According to r2SCAN+rVV10, trigonal Li₂ReI₆ in P3̄1m, trigonal (remark: not the ground state) has a formation energy of -0.91 eV/atom. According to GGA-PBEsol, tetragonal LuAgOSe in P4/nmm, tetragonal has a formation energy of -1.91 eV/atom. According to N12, orthorhombic AlZrSc₅Sn in Amm2, orthorhombic (remark: doubtful: it includes the strain energy of another functional's geometry) has a formation energy of -0.35 eV/atom. According to r2SCAN+rVV10, MgCr2Cl6 in C2/m has a formation energy of -1.68 eV/atom. At the PET-OMat-S (machine-learned potential) level, rhombohedral Ta₂Cr₃Ni in R3̄m, rhombohedral shows a formation energy of -0.12 eV/atom. According to OFR2, trigonal In₃B₅N₅As₃ in P3m1, trigonal (remark: doubtful: it includes the strain energy of another functional's geometry) has a formation energy of 0.36 eV/atom. At the GGA-PBEsol level, M-fergusonite lutetium orthoniobate shows a formation energy of -3.25 eV/atom. According to r²SCAN, monoclinic Zr₂SnS₄Te₂ in Cm, monoclinic (remark: doubtful: it includes the strain energy of another functional's geometry) has a formation energy of -1.10 eV/atom. At the r2SCAN+rVV10 level, Al3B5N6Sb2 in Pm shows a formation energy of -0.35 eV/atom. According to GGA-PBEsol, hexagonal Hf₄C₂AsS in P6̄m2, hexagonal has a formation energy of -1.24 eV/atom. According to r²SCAN, trigonal K₂RuH₆ in P3̄m1, trigonal has a formation energy of -0.01 eV/atom. According to GGA-PBEsol, orthorhombic Mn₅PdCo₆ in Cmmm, orthorhombic has a formation energy of 0.07 eV/atom.